We ran r2SCAN+rVV10 with HSE06 band edges on trigonal MgCl2(0001) on top of orthorhombic ThS2(001) and found that its valence band offset E_v(MgCl2) − E_v(ThS2) is -3.89 eV and its conduction band offset E_c(MgCl2) − E_c(ThS2) is 1.46 eV.